Computed values

r2SCAN predicts that an O atom (bonded to 2 In and 2 Ga; 3.01 Å from the defect) at interstitial H (charge -1; as a hydroxyl; nearest metals Ga at 2.4 Å, Zn at 2.4 Å, In at 2.5 Å, In at 2.8 Å and Ga at 3.3 Å) in a-InGaZnO4 cooled at a rate of 3 × 10¹² K/s (remark: such values missed their lab check; a learned potential made the glass; it may ionize in a larger cell; metals trap two of the electrons, and in HSE06 such forms are almost never as stable as charge +1; includes a lasting rearrangement of the glass) has a C_Q(¹⁷O) of 2.67 MHz and a ηQ of 0.70. LAK on r2SCAN geometries gives an O atom (bonded to 1 In, 1 Ga and 1 Zn at 1.91 to 2.09 Å) in amorphous phase of In-Ga-Zn-O with 3:2:1 cation stoichiometry (defect-free, melt-quenched sample 5) (remark: such values missed their lab check; a learned potential made the glass) a C_Q(¹⁷O) of 3.37 MHz. HSE06 on r2SCAN geometries predicts that an O atom (bonded to 1 Ga and 3 Zn; 3.47 Å from the defect) at an O vacancy holding one H (charge +1; as H on metal; the missing O was bonded to 1 Ga and 3 Zn; nearest metals Zn at 2.0 Å, Zn at 2.0 Å, Ga at 2.1 Å, Zn at 2.1 Å and Ga at 3.2 Å) in amorphous Ga-Zn oxide (Ga:Zn = 1:1) (remark: such values missed their lab check; a learned potential made the glass) has a C_Q(¹⁷O) of -2.45 MHz. LAK on r2SCAN geometries gives an O atom (bonded to 1 Ga and 3 Zn; 3.39 Å from the defect) at interstitial H (charge -1; as a hydroxyl; nearest metals Zn at 2.5 Å, Zn at 2.5 Å, Zn at 3.3 Å, Zn at 3.4 Å and Zn at 3.6 Å) in amorphous oxide of Ga and Zn in the atomic ratio 1:5 (remark: such values missed their lab check; a learned potential made the glass; it may ionize in a larger cell; metals trap two of the electrons, and in HSE06 such forms are almost never as stable as charge +1) a C_Q(¹⁷O) of 3.82 MHz. r2SCAN predicts that an O atom (bonded to 2 In and 2 Zn; 3.43 Å from the defect) at interstitial H (charge -1; as a hydroxyl; nearest metals Zn at 2.4 Å, In at 2.5 Å, Zn at 2.8 Å, Zn at 2.8 Å and Zn at 2.9 Å) in amorphous In-Zn oxide (In:Zn = 2:1) (remark: such values missed their lab check; a learned potential made the glass; it may ionize in a larger cell; metals trap two of the electrons, and in HSE06 such forms are almost never as stable as charge +1; includes a lasting rearrangement of the glass; the sign means little, as η is near 1) has a C_Q(¹⁷O) of 2.73 MHz and a ηQ of 0.97. HSE06 on r2SCAN geometries gives an O atom (bonded to 3 In; 3.16 Å from the defect) at an O vacancy holding one H (charge +1; as H on metal; the missing O was bonded to 3 In; nearest metals In at 1.9 Å, In at 2.0 Å, In at 2.1 Å, Zn at 3.5 Å and In at 3.5 Å) in amorphous oxide of In and Zn in the atomic ratio 5:1 (remark: such values missed their lab check; a learned potential made the glass) a C_Q(¹⁷O) of 6.03 MHz. HSE06 on r2SCAN geometries predicts that an O atom (bonded to 2 In and 1 Ga; 2.96 Å from the defect) at an O vacancy (charge 0; the missing O was bonded to 3 In and 1 Zn; nearest metals In at 1.9 Å, Zn at 2.3 Å, In at 2.4 Å, In at 2.5 Å and Zn at 2.8 Å) in amorphous phase of In-Ga-Zn-O with 2:1:3 cation stoichiometry (remark: such values missed their lab check; a learned potential made the glass; it may ionize in a larger cell) has a C_Q(¹⁷O) of 4.75 MHz. LAK on r2SCAN geometries gives an O atom (bonded to 2 In and 1 Ga; 1.84 Å from the defect) at interstitial H (charge +1; as a hydroxyl; nearest metals Ga at 2.4 Å, In at 2.6 Å, In at 2.7 Å, In at 2.9 Å and Ga at 3.1 Å) in amorphous oxide of In and Ga in the atomic ratio 1:2 (remark: such values missed their lab check; a learned potential made the glass) a C_Q(¹⁷O) of 4.44 MHz.